When Zr2Hf2CoIrSi4 (C222, #21) (lattice parameters set to Zr2Ta2CoIrSi4 values) is calculated with HSE, the magnetic moment per atom is 0.18 μB/atom.
When TaCu2In (Fm-3m, #225) ((110) plane strained biaxially by +3%) is calculated with r²SCAN, the mean atomic volume is 15.7 Å^3/atom.
When Na3Li5S4 (Pm) is calculated with r²SCAN (remark: doubtful), the directional harmonic mean hole mass ⟨1/mh*⟩⁻¹ is 1.178 m_e.
We ran PBEsol+DMFT on NaMoCl6 (R-3, #148) (uniaxial strain ∥ [0001]: +2%) and found that its largest lasting magnetic moment of any d shell in the paramagnetic regime is 0.919 Bohr magnetons, its max. d-shell μ_inst is 1.816 Bohr magnetons and its mass enhancement m*/m is 1.797.